1. Ga2SiTe (I-42d): HSE06 computed energy gap 1.44 eV